We ran r2SCAN+rVV10 on Al2TaW (Cmmm) (in the TiTaAl2 lattice) and found that its near-Fermi-level density of states (DOS, window half-width ≈ 0.2 eV) is 0.571 states/eV per atom and its avg. Fermi velocity vF is 5.807 10⁵ m/s.

When SnMg4C2Sb (P-6m2) is calculated with r2SCAN+SOC, the near-Fermi-level density of states (DOS, window half-width ≈ 0.2 eV) is 0.683 states/eV per atom.

We ran r²SCAN on PtMoW2 (P4/mmm) and found that its near-Fermi-level density of states (DOS, window half-width ≈ 0.2 eV) is 0.729 states/eV per atom, its free-carrier plasma energy averaged over all directions is 7.362 eV, its ħω_p,ab is 7.466 eV, its intraband plasma frequency ωp (E ∥ c) is 7.150 eV, its ⟨ρλ⟩ (orientational average) is 6.230 10⁻¹⁶ Ω m² and its ab-plane ρ × λ is 6.038 10⁻¹⁶ Ω m².

When NbZr3C4 (Cmmm) is calculated with BLYP, the near-Fermi-level density of states (DOS, window half-width ≈ 0.2 eV) is 0.253 states/eV per atom.

We ran LDA on SnGe3 (P-4m2) (+1.12% shear strain between [110] and [001]) and found that its near-Fermi-level density of states (DOS, window half-width ≈ 0.2 eV) is 0.059 states/eV per atom, its E_strain is 0.453 meV atom⁻¹ and its σ_shear is 0.508 GPa.

We ran GGA-PBEsol on HfNb5Pd2 (Immm) and found that its near-Fermi-level density of states (DOS, window half-width ≈ 0.2 eV) is 1.015 states/eV per atom.

When rock-salt ScSe (Fm-3m) is calculated with MS2, the near-Fermi-level density of states (DOS, window half-width ≈ 0.2 eV) is 0.582 states/eV per atom and the avg. Fermi velocity vF is 6.892 10⁵ m/s.

We ran r2SCAN+D3(BJ) on ordered Zr0.5Ti0.5SeTe (P2/m) and found that its near-Fermi-level density of states (DOS, window half-width ≈ 0.2 eV) is 0.216 states/eV per atom.